First-principles data

At the HSE06 hybrid DFT level, 2H-SiC (P63mc) (uniaxial [0001] strain of -4.5%) shows a computed Eg^dir of 4.758 eV. When unstrained SiC (cubic, F-43m) is measured, the smallest direct gap is 6.0 eV (300 K).
At the HSE06 hybrid DFT level, K3H2F (Immm) shows a computed Eg^dir of 5.168 eV, a harmonic average of the effective mass of holes over crystal directions of 1.762 m0, a G_VRH of 13.08 GPa, a Hill Young's modulus EH of 31.82 GPa, a Poisson's ratio νH in the Hill approximation of 0.216 and an aggregate compressional wave velocity VP of 4.493 km s⁻¹.
According to DFT (PBEsol), CsPbO6I (P312) (on the lattice of CsGeO6I) has a computed Eg^dir of 2.561 eV.
According to DFT-LDA, Sn4TiS4Se6 (P3m1) ((0001) biaxial strain, ε = +1.5%) (remark: doubtful: the gap is so narrow that the bands may be crossed or inverted) has a computed Eg^dir of 0.159 eV.
According to DFT (PBEsol), Mg3MoP4 (Pmn21) (uniaxial [100] strain of +0.5%) has a computed Eg^dir of 0.892 eV.
At the r2SCAN meta-GGA level, BeZn3Se2Te2 (Pmm2) (pressure: 3 GPa) shows a computed Eg^dir of 2.050 eV.
At the HSE06 hybrid DFT level, TiOsAl2 (F-43m) shows a computed Eg^dir of 0.768 eV.
According to r2SCAN meta-GGA, MgTiF6 (Fm-3m) has a computed Eg^dir of 5.187 eV.
At the HSE06 hybrid DFT level, AuGaTe2 (I-42d) shows a computed Eg^dir of 0.266 eV.
According to r²SCAN0, NaAu2AlF6 (R-3) has a computed Eg^dir of 3.788 eV.
At the HSE06+D3(BJ) level, WRe2S5Te (Cm) (remark: doubtful) shows a computed Eg^dir of 0.886 eV.
At the DFT (PBEsol) level, AlNbO4 (Cmmm) shows a computed Eg^dir of 1.448 eV.